Compound & Case & Functional & Remark & Base-10 logarithm of the uptake rate on W(110) relative to Si$_{3}$N$_{4}$ at 150 °C & Base-10 logarithm of the uptake rate on W(110) relative to Si$_{3}$N$_{4}$ at 250 °C & Base-10 logarithm of the uptake rate on W(110) relative to Si$_{3}$N$_{4}$ at 350 °C \\
\hline
uncovered W(110) vs. NH$_{2}$/NH-terminated amorphous Si$_{3}$N$_{4}$ (4.3 and 4.3 per nm² respectively) & initial uptake of Hf(NO3)4 after the inhibitor aniline (100 Pa; a layer with a one-molecule gap in each cell wherever it stays), precursor pressure of 10 Pa & transition-state theory on optB88-vdW//r²SCAN+rVV10 (no better than guessing on published processes) & r2SCAN+rVV10 missed its lab check on sticking probabilities; first steps on ideal surfaces, not a film's selectivity; one patch of a glass that a learned potential made; the slab has a lower form; this approach missed its lab check on selectivity; uptake on Si3N4 may be too high; uptake on W(110) may be too high & 0.0 & 0.5 & 1.4 \\